DFT-PBEsol run on Ni2Ag2SnSb [P4mm], on the lattice of Ag2Au2SnSb finished: density of states N(E) averaged over approximately EF ± 0.2 eV = 0.612 states/eV per atom
DFT-PBEsol run on W3S8O [Cmmm] finished: average volume per atom = 26.1 A^3/atom
hybrid DFT (HSE06) run on Al5P3Sb2 [R3m], on the lattice of Ga5P3Sb2 finished: calculated electronic band gap = 0.77 eV
DFT-PBEsol run on Pb5S4Te [R-3m] finished: elastic stiffness c33 = 79.70 GPa, elastic stiffness c44 = 49.21 GPa, VRH Poisson's ratio = 0.266, polycrystalline longitudinal sound velocity = 3.523 km/s, speed of sound (shear waves, polycrystal) = 1.990 km/s, elastic Debye temperature θD = 219.4 K
rVV10 run on ZrPtS2Se2 [P3m1] finished: average volume per atom = 22.7 A^3/atom
hybrid DFT (HSE06) run on Sr2ZnAl3 [Cm] finished: calculated electronic band gap = 0.00 eV
LDA+SOC run on Ca2PdGe [Amm2] finished: density of states N(E) averaged over approximately EF ± 0.2 eV = 0.632 states/eV per atom, Fermi-surface average of vF = 3.822 10⁵ m/s
hybrid DFT (HSE06) run on CaAuAgGe2 [F222] finished: density of states N(E) averaged over approximately EF ± 0.4 eV = 0.260 states/eV per atom
PET-OMat-S (machine-learned potential) run on Ta7Mo [Cmmm], (010) biaxial strain, ε∥ = -2.4%, ε⊥ = 0 finished: lowest zone-centre optic mode frequency (negative when imaginary) = 95.97 1/cm
DFT (r2SCAN) run on K2AgSbO4 [I-4] finished: lowest zone-centre optic mode frequency (negative when imaginary) = -30.97 1/cm
hybrid DFT (HSE06) run on Rb3NaAuICl2 [Pm], +1.5% shear strain between [100] and [010] (remark: without LO-TO splitting) finished: highest-frequency Γ mode without LO–TO splitting = 142 1/cm
r2SCAN+D3(BJ) run on NaScBi2O6 [R3], (0001) in-plane biaxial strain of +3% finished: lowest zone-centre optic mode frequency (negative when imaginary) = 106.1 1/cm
DFT-PBEsol run on Ca3MoO6 [R-3] finished: average electron effective mass = 1.67 m0
DFT-PBEsol run on Mg4Zn4Se3S5 [P1] finished: average volume per atom = 22.1 A^3/atom
DFT-PBEsol run on B4N3P [P3m1] finished: mass density = 3.385 g/cm3, mean nearest-neighbour distance = 1.606 Å, length of lattice vector a = 2.687 Å, length of lattice vector c = 9.120 Å, average distance from the B site to the atoms in its nearest-neighbour shell = 1.617 Å
AM05 run on Sc3NiCu2 [Cmmm], +3% biaxial strain in the (001) plane finished: calculated electronic band gap = 0.00 eV
PET-OMat-S (machine-learned potential) run on CePdSb [P63/mmc] finished: formation enthalpy = -0.99 eV atom⁻¹
DFT (r2SCAN) run on HfWCu4 [F-43m], at the lattice parameters of HfWZn4 finished: mean nearest-neighbour distance = 2.636 Å, mean distance d_avg of the 6 nearest atoms from the Cu site = 2.496 Å
WC run on ZnHgTe2 [P3m1], (11-20) biaxial strain, ε∥ = +3%, ε⊥ = 0 finished: elastic strain energy = 18.10 meV/atom, mean in-plane stress σ∥ (positive = tensile) = 2.804 GPa
HISS run on NbRh5 [Cmmm] finished: average volume per atom = 13.9 A^3/atom
DFT-PBEsol run on Ba2ZrTiO6 [Fm-3m] (remark: doubtful: the cell and its end members may not have kept one structure) finished: BaTiO3–BaZrO3 mixing energy (R3m endmembers as reference) = -1.228 meV/atom
r2SCAN+rVV10 run on SnZr3STe7 [P3m1], (0001) biaxial strain, ε∥ = -3.6%, ε⊥ = 0 finished: mean nearest-neighbour distance = 2.828 Å, shortest Sn–neighbor distance in the first coordination shell = 2.884 Å, longest Sn–X distance (X = first-shell neighbor) = 2.884 Å
HSE06+D3 run on GaSF [R3m], at 6 GPa finished: lowest zone-centre optic mode frequency (negative when imaginary) = 119.1 1/cm
DFT-PBEsol run on ScSn [Cmcm] finished: lowest zone-centre optic mode frequency (negative when imaginary) = 70.77 1/cm